PBE gives a (001) slab of tetragonal Ru2 Si2 Y1 (I4/mmm, tetragonal) (alternative termination) a surface energy of 1.58 J/m2.

VASP (PBE) gives MoC on 1.8 nm HfO2 and 0.4 nm SiO2, cap plane with 1 La, oxygen plane with 3 N a threshold voltage of 0.618 V, a log10 of the gate leakage of -3.86 A/cm² and an effective work function of 4.81 eV.